DFT results

gas-phase protolysis Co(Me-amd)2 + N2H4 → Co(Me-amd)(NH2NH) + HMe-amd, HMe-amd: N,N'-dimethylacetamidine, Me-amd: N,N'-dimethylacetamidinate | ωB97X-D3(BJ) | new H–N bond length in the second product: 1.00 Å | Mayer bond index for the H-N bond formed in the second product: 0.97
MoP (P-6m2), O migration by the interstitial mechanism, in the slowest direction, nearly isotropic | r2SCAN+rVV10 + harmonic transition-state theory on rescaled r2SCAN geometries and vibrations (remark: not checked against measurements) | log₁₀[D(100 °C)/(m² s⁻¹)]: -37.8 | log₁₀[D(400 °C)/(m² s⁻¹)]: -23.5 | log₁₀[D(800 °C)/(m² s⁻¹)]: -16.8 | apparent activation energy of the diffusion coefficient at 400 °C: 2.39 eV | log₁₀[D₀/(m² s⁻¹)] at 400 °C: -5.6
rutile GeO₂, Mn_Ge center, charge -1, spin 2, about D2h symmetry, nucleus: Ge with 6 O at 1.81 to 1.92 Å, 3.45 Å from the atom with the most spin, mean of 4 alike | PBEsol on HSE06 geometries | ⁷³Ge quadrupolar coupling constant: 29.6 MHz | spin density integrated over the atom's Voronoi cell: 0.010 electrons
amorphous In-Ga oxide (In:Ga = 2:1), O atom (bonded to 2 In and 1 Ga; 2.55 Å from the defect) at an O vacancy holding two H (charge 0; as two H on metals; the missing O was bonded to 1 In and 2 Ga; nearest metals Ga at 1.9 Å, Ga at 2.0 Å, In at 2.5 Å, In at 3.1 Å and In at 3.3 Å) | LAK on r2SCAN geometries (remark: such values missed their lab check; a learned potential made the glass) | ¹⁷O quadrupolar coupling constant C_Q: 4.29 MHz
monoclinic HfO2, substitutional technetium on the hafnium site, charge +1, spin 1, about C1 symmetry, nucleus: Hf with 7 O at 2.03 to 2.24 Å, 3.41 Å from the atom with the most spin | hybrid DFT (HSE06) (remark: hardly checked against measurements for such a metal; the isotropic part lacks core polarization) | smallest-magnitude principal value of the ¹⁷⁷Hf hyperfine tensor: 7.74 MHz | hafnium-177 hyperfine interaction tensor eigenvalue with the middle absolute value: 8.15 MHz | ¹⁷⁷Hf HFC principal value A_ii (greatest in magnitude): 9.80 MHz
monoclinic O₂Zr (P2₁/c, No. 14), Sc_Zr–N_O center, charge -1, spin 1/2, on the O site with 4 Zr at a mean 2.21 Å, about C1 symmetry, nucleus: O with 3 Zr at 2.15 to 2.28 Å and 1 Sc at 2.20 Å, 2.69 Å from the atom with the most spin | DD-PBE0 on HSE06 geometries (remark: this charge is never the stable one) | ¹⁷O hyperfine coupling (A_xx + A_yy + A_zz)/3: -13.7 MHz | anisotropic part b of the ¹⁷O hyperfine interaction (A∥ = a_iso + 2b): -6.45 MHz | C_Q(¹⁷O): -1.02 MHz | spin density integrated over the atom's Voronoi cell: 0.037 electrons
IrH₃F₃ + AlH₃ → IrH₄F₂ + AlH₂F TS (ligand exchange, gas phase), S = 3/2 | ωB97X-D3(BJ) | d(Al–F) of the forming bond: 1.76 Å | Mayer's bond order for the nascent aluminum-fluorine bond: 0.76
fivefold site of GaF₃(011̄2), ligand transfer F* + HI → I* + HF, which hands I to a top Ga atom (originally bonded to 5 F), 2.01 nm² surface cell | ωB97M-V//r2SCAN+rVV10 (remark: not checked against measurements) | ΔE_ads before reaction (negative if bound): -0.90 eV | reaction energy from the separated reactants to the adsorbed products, before desorption: -0.19 eV | net reaction energy including product desorption, relative to the separated reactants, for the lowest-energy surface form found: -0.36 eV
reaction Rh(CH2CHCHCH2)(Cp)* + O* → Rh(cyclo[CCHCHCHCH])(CH2CHCHCH2)* + OH* on Rh(211) precovered with 7.9 O per nm², surface cell area 1.78 nm² | harmonic transition-state theory on RPBE//rev-vdW-DF2 (remark: the layer rearranges into a higher form than its reference, and a lower one may exist; the barrier may be too high, as the path starts above the reactants' lowest state; the surface itself rearranges; may be too fast, as any rise to the separated fragments isn't counted) | log10 of the forward rate constant in s⁻¹ at 200 °C, per site at unit coverages: -5.8 | log10 of the forward rate constant in s⁻¹ at 300 °C, per site at unit coverages: -2.5 | log10 of the forward rate constant in s⁻¹ at 400 °C, per site at unit coverages: -0.2
AlN(101̄0) passivated with NH₂ on Al and H on N, one on each top-layer atom, reaction N-AlMe(OiPr)* + N2H4 → N-Al(OiPr)(NHNH2)* + CH4 (co-reactant's ligand exchange; following N-H* + AlMe2(OiPr) → N-AlMe(OiPr)* + CH4; the grafted Al is bonded to one N and one NH2 of the surface), 0.93 nm² surface cell | ωB97M-V//r2SCAN+rVV10 (remark: r2SCAN+rVV10 missed its lab check on barriers; a higher saddle may lie on the way; a lower path may exist) | energy barrier measured from the adsorbed state: 1.84 eV | TS energy vs. separated reactants: 1.28 eV | reverse barrier height with respect to the products in their adsorbed state: 1.96 eV | energetic span of the reaction path, desorption included (largest rise from any state to a later one): 1.84 eV
amorphous In-Ga-Zn oxide (In:Ga:Zn = 2:1:2), Zn atom (bonded to 4 O; 3.50 Å from the defect) at an O vacancy holding one H (charge -1; as H on metal; the missing O was bonded to 1 In, 1 Ga and 1 Zn; nearest metals Ga at 1.5 Å, Zn at 1.9 Å, In at 2.0 Å, Zn at 3.4 Å and Zn at 3.7 Å) | LAK on r2SCAN geometries (remark: such values missed their lab check; a learned potential made the glass; it may ionize in a larger cell; metals trap two of the electrons, and in HSE06 such forms are almost never as stable as charge +1) | zinc-67 quadrupolar coupling C_Q: -16.4 MHz
β-Ga₂O₃ (C2/m, No. 12), Oᵢ center, net magnetization 0 μB (q = 0), 1 μB (q = -1), metastable geometry for q = 0 | DD-r2SCAN (remark: one charge is never the lowest (negative U)) | acceptor ionization energy (-1/0): 4.12 eV | acceptor level (-1/0) below E_c: 1.42 eV